DFT results

PBE+U run on K2Ni2Nb4O13 in C2/m finished: net spin moment = 0.19 μB per atom